Relaxed structures from a DFT study of interstitial H at the Al core of the 30° Shockley partial in AlSb (F-43m)

They can include metastable forms and reference structures, such as a clean host or a free molecule. Learned potentials proposed many of the starting structures, and made any amorphous part.

The defect in the dipole's cell (Al288HSb288, charge +1), relaxed in r2SCAN:
577
Lattice="23.3494 -21.4254 1.0394 22.1577 21.4254 -0.9375 0 0 17.4789" pbc="T T T"
Sb 13.611 10.248 -0.4
Al 16.154 11.127 -0.263
Al 31.292 11.141 -0.329
Sb 18.729 6.684 -0.211
Sb 26.307 6.671 -0.177
Al 21.258 7.564 -0.176
Al 28.819 7.56 -0.239
Sb 21.229 10.238 -0.191
Sb 28.788 10.23 -0.241
Al 23.753 11.124 -0.185
Sb 16.184 13.81 -0.236
Al 18.724 14.695 -0.157
Al 26.272 14.689 -0.18
Sb 23.868 3.106 -0.09
Al 18.799 4.012 -0.139
Al 26.379 4 -0.119
Sb 23.754 13.799 -0.147
Sb 18.792 17.373 -0.065
Sb 26.298 17.364 -0.097
Al 24 0.436 0.043
Al 16.573 0.458 0.048
Al 21.331 18.282 -0.038
Sb 14.118 -0.488 0.136
Al 14.142 -3.169 0.299
Al 29.267 -3.122 0.253
Sb 31.91 -7.565 0.422
Sb 34.461 -3.92 0.41
Al 11.684 -6.866 0.499
Al 34.443 -6.629 0.524
Sb 11.712 -4.237 0.508
Sb 9.135 -7.63 0.643
Al 6.643 -3.151 0.772
Al 37.023 -3.109 0.898
Sb 6.696 -0.458 0.931
Al 4.248 0.486 1.044
Sb 44.897 -0.462 1.167
Al 42.4 0.452 1.231
Sb 37.26 -0.438 1.341
Sb 4.609 3.142 1.319
Al 7.177 4.01 1.394
Sb 7.238 6.69 1.495
Al 37.612 4.101 1.599
Sb 37.626 6.757 1.649
Al 9.789 7.545 1.702
Sb 12.44 3.073 1.825
Sb 35.082 3.322 1.795
Al 32.583 7.623 1.806
Sb 32.568 10.281 1.833
Al 12.343 11.164 1.762
Sb 14.91 6.681 1.868
Sb 30.09 6.687 1.939
Sb 17.429 10.245 1.935
Sb 10.436 -0.67 1.996
Al 14.967 4.004 1.952
Al 30.144 4.015 1.995
Sb 22.524 6.673 2.018
Al 17.447 7.567 1.96
Al 25.043 7.559 2.007
Sb 25.011 10.231 1.996
Al 19.963 11.128 1.992
Al 27.528 11.116 1.952
Sb 19.979 13.806 2.03
Sb 27.52 13.786 1.987
Al 22.507 14.697 2.048
Sb 32.716 -0.477 2.123
Sb 20.075 3.115 2.069
Sb 27.647 3.109 2.071
Al 22.596 4.001 2.082
Sb 22.56 17.373 2.14
Al 25.084 18.281 2.115
Sb 25.303 -0.458 2.223
Al 20.237 0.448 2.245
Al 27.811 0.438 2.183
Al 35.037 0.73 2.21
Sb 17.731 -0.449 2.293
Al 12.821 0.447 2.253
Sb 20.404 -18.294 2.392
Al 22.926 -17.387 2.357
Sb 22.994 -14.712 2.44
Al 22.992 -6.686 2.449
Sb 22.93 -4.013 2.377
Al 17.878 -3.121 2.404
Al 25.45 -3.129 2.383
Al 17.982 -13.795 2.501
Al 25.522 -13.822 2.451
Sb 17.979 -11.127 2.531
Sb 25.547 -11.145 2.483
Al 28.08 -10.262 2.531
Al 20.497 -10.243 2.483
Sb 20.472 -7.572 2.466
Sb 28.072 -7.583 2.502
Al 15.421 -6.704 2.549
Sb 15.377 -4.03 2.499
Sb 30.563 -4.016 2.483
Al 33.096 -3.11 2.535
Al 30.605 -6.697 2.583
Al 10.399 -3.284 2.619
Sb 33.165 -11.183 2.69
Al 12.936 -10.285 2.674
Sb 12.921 -7.624 2.71
Sb 35.716 -7.562 2.742
Al 7.872 -6.756 2.841
Sb 7.885 -4.092 2.905
Al 38.266 -6.713 2.979
Al 8.161 0.457 3
Sb 38.326 -4.029 3.068
Al 40.889 -3.147 3.167
Sb 3.079 -0.462 3.236
Al 0.589 0.46 3.299
Sb 41.138 -0.472 3.397
Al 38.658 0.44 3.502
Sb 8.501 3.082 3.562
Sb 38.808 3.127 3.748
H 35.078 0.754 3.926
Al 11.078 3.909 3.943
Sb 11.074 6.613 3.917
Al 36.372 7.616 3.859
Al 33.839 4.177 4.003
Sb 33.834 6.815 3.996
Al 13.609 7.55 4.029
Sb 13.612 10.246 3.972
Al 31.306 11.142 4.036
Al 28.826 7.572 4.129
Sb 28.795 10.242 4.126
Al 16.151 11.132 4.109
Sb 16.174 13.817 4.14
Sb 16.255 3.113 4.178
Sb 31.404 3.123 4.178
Al 18.79 4.001 4.235
Al 26.38 4.002 4.249
Sb 18.723 6.676 4.16
Sb 26.315 6.674 4.189
Al 21.253 7.561 4.195
Sb 21.23 10.236 4.178
Al 23.755 11.126 4.185
Sb 23.766 13.803 4.221
Al 18.715 14.696 4.217
Al 26.287 14.697 4.189
Al 31.51 0.441 4.325
Sb 23.872 3.109 4.276
Sb 18.772 17.375 4.316
Sb 26.341 17.376 4.269
Al 21.31 18.28 4.337
Sb 21.536 -0.453 4.418
Sb 29.025 -0.464 4.414
Al 16.407 0.45 4.445
Al 24.038 0.44 4.398
Sb 24.166 -18.288 4.536
Al 19.162 -17.387 4.594
Al 26.703 -17.385 4.552
Sb 26.781 -14.709 4.64
Al 21.738 -13.817 4.633
Sb 24.259 -7.578 4.644
Sb 19.15 -4.017 4.585
Sb 26.731 -4.023 4.591
Al 21.66 -3.124 4.553
Al 29.256 -3.129 4.635
Sb 13.878 -0.469 4.563
Sb 19.217 -14.71 4.672
Al 29.321 -13.826 4.709
Sb 21.752 -11.14 4.665
Sb 29.358 -11.143 4.73
Al 16.722 -10.251 4.729
Al 24.277 -10.254 4.664
Sb 16.698 -7.583 4.718
Al 19.21 -6.689 4.653
Al 26.788 -6.698 4.673
Al 14.098 -3.139 4.673
Sb 14.214 -11.156 4.826
Sb 31.914 -7.563 4.793
Sb 34.48 -3.922 4.788
Al 31.899 -10.259 4.85
Al 11.625 -6.694 4.877
Al 34.45 -6.633 4.895
Sb 11.59 -3.998 4.891
Sb 9.129 -7.617 5.011
Al 6.708 -3.156 5.136
Sb 6.974 -0.474 5.241
Al 37.062 -3.131 5.261
Al 4.445 0.455 5.374
Sb 44.816 -0.462 5.557
Al 42.322 0.456 5.636
Al 35.128 0.725 5.642
Sb 37.449 -0.49 5.707
Sb 4.639 3.127 5.678
Al 7.196 4.001 5.744
Sb 7.248 6.684 5.852
Al 37.631 4.105 5.963
Sb 37.633 6.76 6.027
Al 9.795 7.544 6.065
Al 12.343 11.166 6.132
Sb 12.399 3.047 6.218
Sb 35.116 3.304 6.151
Sb 14.898 6.663 6.243
Al 32.575 7.632 6.207
Sb 32.565 10.288 6.212
Al 14.945 3.979 6.331
Sb 30.084 6.69 6.309
Al 17.437 7.557 6.329
Sb 17.426 10.237 6.302
Al 27.527 11.111 6.323
Sb 20.081 3.115 6.436
Sb 27.636 3.109 6.442
Al 30.132 4.019 6.354
Sb 22.527 6.672 6.385
Al 25.046 7.557 6.374
Sb 25.01 10.228 6.365
Al 19.961 11.123 6.36
Sb 19.981 13.8 6.395
Sb 27.514 13.78 6.362
Al 22.509 14.696 6.413
Sb 32.889 -0.427 6.495
Al 22.6 4 6.451
Sb 22.567 17.373 6.498
Al 25.091 18.286 6.469
Sb 17.761 -0.455 6.594
Sb 25.271 -0.462 6.611
Al 20.26 0.447 6.577
Al 27.767 0.439 6.584
Al 22.913 -17.386 6.73
Sb 20.386 -18.292 6.769
Sb 22.988 -14.71 6.812
Al 25.516 -13.814 6.823
Sb 20.469 -7.571 6.842
Al 22.989 -6.688 6.824
Sb 15.38 -4.036 6.84
Sb 22.925 -4.016 6.753
Al 17.88 -3.126 6.758
Al 25.444 -3.131 6.757
Al 12.665 0.428 6.805
Al 17.987 -13.792 6.873
Sb 17.98 -11.125 6.907
Sb 25.547 -11.138 6.852
Al 28.082 -10.255 6.904
Al 20.498 -10.243 6.856
Sb 28.08 -7.574 6.872
Al 15.426 -6.709 6.904
Sb 30.583 -3.997 6.852
Al 33.121 -3.086 6.908
Al 12.935 -10.288 7.01
Sb 12.924 -7.629 7.004
Al 30.615 -6.683 6.953
Sb 33.167 -11.184 7.059
Sb 35.712 -7.561 7.118
Al 7.867 -6.767 7.22
Al 10.373 -3.279 7.194
Sb 7.863 -4.107 7.311
Al 38.26 -6.706 7.362
Sb 38.308 -4.022 7.471
Sb 3.122 -0.454 7.527
Al 40.87 -3.138 7.551
Al 0.624 0.46 7.612
Al 8.001 0.485 7.556
Sb 10.369 -0.662 7.81
Sb 41.06 -0.459 7.817
Al 38.565 0.481 7.972
Sb 8.462 3.113 7.953
Sb 38.791 3.154 8.14
Al 36.364 7.628 8.232
Al 11.055 3.925 8.325
Sb 11.065 6.624 8.29
Sb 13.611 10.247 8.341
Al 33.847 4.086 8.381
Sb 33.85 6.749 8.36
Al 13.604 7.552 8.4
Al 31.292 11.141 8.408
Sb 16.276 3.114 8.545
Sb 31.381 3.141 8.541
Sb 18.729 6.684 8.528
Al 28.819 7.559 8.505
Sb 21.229 10.238 8.548
Sb 28.788 10.229 8.498
Al 16.154 11.127 8.477
Sb 16.184 13.81 8.505
Sb 23.868 3.106 8.649
Al 18.799 4.012 8.601
Al 26.378 3.999 8.626
Sb 26.307 6.67 8.562
Al 21.258 7.564 8.564
Al 23.753 11.123 8.554
Sb 23.754 13.798 8.592
Al 18.723 14.695 8.582
Al 26.272 14.689 8.559
Sb 26.297 17.364 8.642
Al 31.574 0.482 8.657
Sb 18.792 17.372 8.675
Al 21.33 18.282 8.7
Sb 21.489 -0.452 8.799
Sb 29.081 -0.456 8.753
Al 24 0.435 8.781
Al 16.573 0.457 8.787
Sb 24.175 -18.289 8.896
Al 26.713 -17.388 8.907
Al 21.646 -3.122 8.924
Sb 14.118 -0.488 8.875
Al 19.154 -17.385 8.975
Sb 19.215 -14.709 9.046
Sb 26.784 -14.712 9
Al 21.735 -13.816 9.006
Sb 21.755 -11.141 9.036
Al 24.279 -10.252 9.036
Sb 24.264 -7.577 9.013
Al 19.196 -6.685 9.025
Al 26.792 -6.693 9.042
Sb 19.133 -4.012 8.957
Sb 26.738 -4.017 8.959
Al 14.142 -3.169 9.038
Al 29.264 -3.123 9.002
Al 29.327 -13.837 9.072
Sb 29.359 -11.152 9.097
Al 16.71 -10.248 9.1
Sb 16.681 -7.577 9.092
Sb 14.192 -11.13 9.197
Al 31.898 -10.263 9.219
Sb 31.91 -7.566 9.165
Al 11.684 -6.866 9.239
Sb 11.711 -4.237 9.247
Sb 34.467 -3.919 9.169
Al 34.442 -6.626 9.268
Sb 9.135 -7.631 9.38
Al 6.642 -3.151 9.51
Al 37.028 -3.069 9.65
Sb 6.695 -0.458 9.67
Al 4.247 0.486 9.781
Sb 44.897 -0.462 9.901
Al 42.401 0.451 9.97
Sb 37.19 -0.405 10.1
Sb 4.608 3.142 10.058
Al 7.177 4.01 10.133
Sb 7.237 6.69 10.235
Al 37.58 4.091 10.358
Sb 37.622 6.749 10.395
Al 9.789 7.545 10.442
Al 12.343 11.166 10.502
Sb 12.44 3.073 10.565
Sb 35.074 3.264 10.555
Sb 14.911 6.681 10.608
Al 32.579 7.631 10.551
Sb 32.566 10.288 10.572
Sb 10.435 -0.67 10.735
Al 14.967 4.004 10.692
Sb 30.09 6.684 10.681
Al 17.447 7.567 10.699
Al 25.044 7.558 10.748
Sb 17.43 10.245 10.674
Sb 25.011 10.23 10.735
Al 19.963 11.128 10.731
Al 27.528 11.116 10.691
Sb 27.52 13.786 10.726
Sb 20.075 3.115 10.808
Sb 27.648 3.109 10.813
Al 22.596 4 10.822
Al 30.149 4.011 10.754
Sb 22.524 6.672 10.757
Sb 19.979 13.805 10.769
Al 22.506 14.697 10.788
Sb 32.742 -0.455 10.871
Al 27.803 0.438 10.93
Sb 22.559 17.374 10.879
Al 25.083 18.281 10.854
Sb 25.297 -0.46 10.963
Sb 17.731 -0.449 11.032
Al 12.82 0.447 10.992
Al 20.238 0.448 10.984
Sb 20.403 -18.295 11.133
Al 22.923 -17.388 11.096
Sb 22.927 -4.015 11.116
Al 17.878 -3.121 11.144
Al 25.448 -3.129 11.123
Sb 22.993 -14.713 11.18
Al 17.976 -13.798 11.245
Al 25.521 -13.823 11.191
Sb 25.546 -11.146 11.222
Al 20.496 -10.245 11.223
Sb 20.471 -7.573 11.205
Sb 28.07 -7.584 11.242
Al 22.991 -6.687 11.189
Sb 15.377 -4.029 11.238
Sb 30.561 -4.015 11.225
Sb 17.978 -11.129 11.272
Al 28.078 -10.263 11.271
Al 15.421 -6.703 11.289
Al 30.602 -6.694 11.324
Al 33.085 -3.083 11.278
Sb 33.165 -11.183 11.431
Al 12.935 -10.282 11.415
Sb 12.921 -7.621 11.449
Al 10.399 -3.284 11.358
Al 35.054 0.724 11.357
Sb 35.716 -7.56 11.483
Al 7.872 -6.756 11.579
Sb 7.884 -4.092 11.643
Al 38.265 -6.706 11.718
Al 8.16 0.456 11.74
Sb 38.326 -4.025 11.807
Al 40.889 -3.144 11.906
Sb 3.079 -0.462 11.974
Al 0.589 0.459 12.036
Sb 41.15 -0.474 12.133
Al 38.657 0.405 12.234
Sb 8.5 3.082 12.302
Sb 38.805 3.105 12.486
Al 36.366 7.62 12.599
Al 11.077 3.909 12.683
Al 33.864 4.188 12.747
Sb 11.074 6.613 12.656
Sb 33.829 6.825 12.736
Sb 13.612 10.246 12.711
Al 13.608 7.55 12.769
Al 16.151 11.132 12.848
Al 31.305 11.145 12.776
Sb 16.255 3.113 12.918
Sb 31.425 3.11 12.919
Sb 18.723 6.676 12.899
Sb 26.316 6.674 12.929
Al 21.253 7.561 12.935
Al 28.827 7.572 12.87
Sb 21.23 10.237 12.918
Sb 28.795 10.242 12.866
Al 23.755 11.126 12.924
Sb 16.175 13.817 12.877
Al 26.287 14.697 12.928
Sb 23.872 3.109 13.016
Al 18.79 4.001 12.975
Al 26.381 4.001 12.991
Sb 23.766 13.803 12.96
Al 18.715 14.696 12.957
Sb 26.34 17.376 13.009
Al 24.037 0.44 13.139
Al 31.514 0.416 13.075
Sb 18.774 17.374 13.054
Al 21.31 18.28 13.076
Sb 21.535 -0.453 13.158
Sb 29.018 -0.462 13.155
Al 16.408 0.45 13.185
Sb 24.166 -18.289 13.275
Al 19.149 -17.393 13.333
Al 26.703 -17.385 13.291
Sb 19.15 -4.017 13.325
Sb 26.728 -4.025 13.331
Al 21.66 -3.124 13.293
Sb 13.879 -0.469 13.302
Sb 19.216 -14.715 13.411
Sb 26.781 -14.709 13.38
Al 21.735 -13.819 13.372
Al 29.321 -13.826 13.449
Sb 21.751 -11.142 13.405
Al 24.276 -10.255 13.403
Sb 24.258 -7.58 13.383
Al 19.21 -6.688 13.392
Al 26.786 -6.699 13.412
Al 14.099 -3.138 13.413
Al 29.251 -3.125 13.373
Sb 29.358 -11.143 13.469
Al 16.722 -10.249 13.468
Sb 16.698 -7.581 13.458
Sb 31.915 -7.56 13.532
Sb 34.483 -3.91 13.521
Sb 14.215 -11.153 13.566
Al 31.899 -10.257 13.589
Al 11.625 -6.692 13.616
Al 34.449 -6.619 13.63
Sb 11.59 -3.996 13.631
Sb 9.129 -7.614 13.75
Al 6.708 -3.157 13.875
Al 37.065 -3.104 13.993
Sb 6.973 -0.474 13.98
Al 35.113 0.723 13.974
Al 4.444 0.454 14.114
Sb 44.824 -0.462 14.297
Sb 37.427 -0.473 14.442
Al 42.331 0.453 14.368
Sb 4.638 3.127 14.418
Al 7.195 4.002 14.483
Sb 7.248 6.684 14.591
Al 37.608 4.094 14.686
Sb 37.632 6.752 14.76
Al 9.795 7.545 14.804
Sb 35.12 3.24 14.87
Al 32.573 7.64 14.942
Al 12.343 11.168 14.87
Sb 12.399 3.047 14.958
Sb 14.898 6.663 14.982
Sb 30.085 6.688 15.048
Sb 17.426 10.237 15.041
Sb 32.564 10.294 14.953
Al 14.945 3.979 15.071
Al 30.141 4.014 15.079
Sb 22.527 6.673 15.125
Al 17.437 7.557 15.069
Al 25.046 7.557 15.113
Sb 25.01 10.229 15.104
Al 19.961 11.123 15.1
Al 27.527 11.112 15.062
Sb 19.981 13.8 15.135
Sb 27.514 13.781 15.102
Sb 32.961 -0.393 15.215
Sb 20.081 3.115 15.176
Sb 27.641 3.11 15.181
Al 22.6 4.001 15.191
Al 22.509 14.696 15.153
Sb 22.567 17.373 15.238
Al 25.091 18.286 15.21
Sb 17.761 -0.455 15.334
Al 20.26 0.448 15.318
Al 27.766 0.438 15.322
Sb 25.27 -0.462 15.354
Sb 20.388 -18.294 15.504
Al 22.913 -17.386 15.469
Sb 22.924 -4.016 15.493
Al 17.88 -3.125 15.498
Al 25.444 -3.131 15.496
Al 12.665 0.428 15.545
Sb 22.988 -14.711 15.55
Al 17.983 -13.795 15.609
Al 25.516 -13.814 15.562
Sb 17.98 -11.127 15.646
Sb 25.548 -11.138 15.591
Al 28.082 -10.254 15.642
Al 20.497 -10.244 15.595
Sb 20.469 -7.572 15.582
Sb 28.081 -7.573 15.61
Al 15.427 -6.708 15.643
Al 22.989 -6.689 15.563
Sb 15.38 -4.036 15.579
Sb 30.587 -3.993 15.585
Al 33.115 -3.046 15.624
Al 12.934 -10.286 15.748
Sb 12.925 -7.626 15.744
Al 30.616 -6.677 15.689
Sb 33.167 -11.183 15.797
Sb 35.712 -7.558 15.852
Al 10.373 -3.279 15.933
Al 7.867 -6.766 15.96
Al 38.26 -6.706 16.098
Sb 7.863 -4.106 16.051
Sb 38.312 -4.022 16.196
Al 40.872 -3.138 16.287
Sb 3.122 -0.454 16.269
Al 8.001 0.485 16.296
Al 0.625 0.46 16.354
Sb 10.369 -0.662 16.549
Sb 41.074 -0.461 16.553
Al 38.583 0.485 16.66
Sb 8.462 3.113 16.693
Sb 38.796 3.155 16.86
Sb 11.065 6.624 17.029
Al 36.365 7.628 16.959
Al 11.055 3.925 17.065
Al 33.852 4.084 17.061
Sb 33.852 6.748 17.09
Al 13.604 7.553 17.139
Al 31.591 0.478 17.343
Sb 16.276 3.114 17.284
Sb 31.388 3.14 17.275
Sb 21.49 -0.452 17.54
Sb 29.093 -0.454 17.487
Sb 24.175 -18.289 17.635
Al 26.713 -17.388 17.647
Al 19.158 -17.385 17.709
Sb 26.785 -14.712 17.739
Al 21.737 -13.816 17.744
Sb 19.133 -4.012 17.697
Sb 26.74 -4.016 17.697
Al 21.647 -3.122 17.664
Sb 19.217 -14.709 17.782
Al 29.327 -13.837 17.811
Sb 29.359 -11.151 17.836
Sb 21.756 -11.14 17.775
Al 24.28 -10.251 17.774
Al 16.71 -10.248 17.837
Sb 16.681 -7.577 17.831
Sb 24.266 -7.576 17.752
Al 19.197 -6.685 17.764
Al 26.794 -6.692 17.78
Sb 14.192 -11.13 17.934
Al 31.898 -10.262 17.957
